Computed values

DFT (PBEsol) run on WRh₅(101̄0) surface (space group P6̄2m), 12.2 Å slab finished: surface energy γ = 3.1 J m-2